DFT results

Task: estimate the HSE06, on the structure from r²SCAN, of the electrons alone, at long wavelengths result for TaBO$_{4}$ in I4$_{1}$/amd.
Answer: HSE06 birefringence 0.017 and n (HSE06) 2.117

As measured, Al2TiO5 (Cmcm) has a refractive index of 2.06 (at 589 nm, greatest principal value).
Q: What does HSE06, on the structure from r²SCAN+rVV10, of the electrons alone, at long wavelengths give for β-Al2TiO5 in Cmcm?
A: The HSE06 birefringence is 0.094 and the n (HSE06) is 1.901.